1. a-SiO2 with an OH site density of 4.1 sites/nm², MoOF4 adsorbed on a full inhibitor layer of acetic acid (bound by AcOH + OH* → C2H3O2* + H2O; 3.4 per nm²), less one molecule per cell,, A = 1.45 nm² per cell: transition-state theory on rev-vdW-DF2//r2SCAN+rVV10 (remark: not checked against measurements; one patch of a glass that a learned potential made; the slab has a lower form; with estimated vibrations) activation energy of non-dissociative desorption at 400 °C (Arrhenius) 0.81 eV, decadic logarithm of the molecular desorption rate constant in s⁻¹ at 250 °C 10.0, decadic logarithm of the molecular desorption rate constant in s⁻¹ at 400 °C 11.8, decadic logarithm of the molecular desorption rate constant in s⁻¹ at 550 °C 12.9
2. bare Ru(0001) slab, tetraisopropoxohafnium adsorbed on a full inhibitor layer of butanethiol (bound by BuSH → C4H9S* + ½ H2; 5.7 per nm²), less one molecule per cell,, A = 1.57 nm² per cell: transition-state theory on rev-vdW-DF2//r2SCAN+rVV10 (remark: not checked against measurements; with estimated vibrations) activation energy of non-dissociative desorption at 250 °C (Arrhenius) 0.74 eV, decadic logarithm of the molecular desorption rate constant in s⁻¹ at 150 °C 11.1, decadic logarithm of the molecular desorption rate constant in s⁻¹ at 250 °C 12.8
3. bare Cu(111) slab, bis(cyclopentadienyl)ruthenium adsorbed on a full inhibitor layer of ethanol (bound by EtOH → C2H5O* + ½ H2; 4.7 per nm²), less one molecule per cell,, A = 1.48 nm² per cell: transition-state theory on rev-vdW-DF2//r2SCAN+rVV10 (remark: not checked against measurements; with estimated vibrations) activation energy of non-dissociative desorption at 250 °C (Arrhenius) 0.37 eV, decadic logarithm of the molecular desorption rate constant in s⁻¹ at 150 °C 11.9, decadic logarithm of the molecular desorption rate constant in s⁻¹ at 250 °C 12.8
4. a-Ta2O5 with an OH site density of 4.7 sites/nm², Mo(C6H6)2 adsorbed, A = 1.27 nm² per cell: transition-state theory on r2SCAN+rVV10 (remark: not checked against measurements; a structure isn't fully relaxed; one patch of a glass that a learned potential made; the slab has a lower form) activation energy of non-dissociative desorption at 250 °C (Arrhenius) 1.06 eV, log10 of the pre-exponential factor for molecular desorption in s⁻¹ at 250 °C 16.9, decadic logarithm of the molecular desorption rate constant in s⁻¹ at 150 °C 4.2, decadic logarithm of the molecular desorption rate constant in s⁻¹ at 250 °C 6.6, decadic logarithm of the molecular desorption rate constant in s⁻¹ at 350 °C 8.2, decadic logarithm of the molecular desorption rate constant in s⁻¹ at 450 °C 9.4
5. amorphous Si3N4 film surface with NH2 and NH site densities of 4.3 and 4.3 nm⁻², respectively, bis(cyclopentadienyl)dihydridomolybdenum adsorbed on a full inhibitor layer of acetylacetone (enol) (bound by Hacac + NH2* → C5H7O2* + NH3; 3.4 per nm²), A = 1.16 nm² per cell: transition-state theory on r2SCAN+rVV10 (remark: not checked against measurements; one patch of a glass that a learned potential made; the slab has a lower form; with estimated vibrations) activation energy of non-dissociative desorption at 250 °C (Arrhenius) 0.57 eV, log10 of the pre-exponential factor for molecular desorption in s⁻¹ at 250 °C 17.0, decadic logarithm of the molecular desorption rate constant in s⁻¹ at 150 °C 10.2, decadic logarithm of the molecular desorption rate constant in s⁻¹ at 250 °C 11.6, decadic logarithm of the molecular desorption rate constant in s⁻¹ at 350 °C 12.4
6. bare W(110), Mo(CO)6 adsorbed on a full inhibitor layer of trichloro(propyl)silane (bound by Si(nPr)Cl3 → SiC3H7* + 3 Cl*; 1.3 per nm²), 1.48 nm² cell: transition-state theory on rev-vdW-DF2//r2SCAN+rVV10 (remark: not checked against measurements; the adsorbed molecule has taken so much charge that it has all but reacted; the inhibitors move aside, over an unknown barrier; with estimated vibrations) activation energy of non-dissociative desorption at 250 °C (Arrhenius) 2.96 eV, decadic logarithm of the molecular desorption rate constant in s⁻¹ at 150 °C -15.7, decadic logarithm of the molecular desorption rate constant in s⁻¹ at 250 °C -9.0, decadic logarithm of the molecular desorption rate constant in s⁻¹ at 350 °C -4.4
7. bare Pt(111) slab, MoCl5 adsorbed on a full inhibitor layer of 3-hexyne (bound by hexyne → C6H9* + ½ H2; 3.0 per nm²), less one molecule per cell,, A = 1.67 nm² per cell: transition-state theory on optB88-vdW//r2SCAN+rVV10 (remark: not checked against measurements; with estimated vibrations) activation energy of non-dissociative desorption at 400 °C (Arrhenius) 1.69 eV, decadic logarithm of the molecular desorption rate constant in s⁻¹ at 250 °C 1.9, decadic logarithm of the molecular desorption rate constant in s⁻¹ at 400 °C 5.5, decadic logarithm of the molecular desorption rate constant in s⁻¹ at 550 °C 7.8
8. a-HfO2 with an OH site density of 6.7 sites/nm², H2O adsorbed on a full inhibitor layer of hexanethiol (bound by HexSH + OH* → C6H13S* + H2O; 4.2 per nm²), A = 1.19 nm² per cell: transition-state theory on r2SCAN+rVV10 (remark: this method missed its lab check on layers' densities and losses; one patch of a glass that a learned potential made) activation energy of non-dissociative desorption at 250 °C (Arrhenius) 0.64 eV, log10 of the pre-exponential factor for molecular desorption in s⁻¹ at 250 °C 16.0, decadic logarithm of the molecular desorption rate constant in s⁻¹ at 150 °C 8.4, decadic logarithm of the molecular desorption rate constant in s⁻¹ at 250 °C 9.9, decadic logarithm of the molecular desorption rate constant in s⁻¹ at 350 °C 10.8, decadic logarithm of the molecular desorption rate constant in s⁻¹ at 450 °C 11.5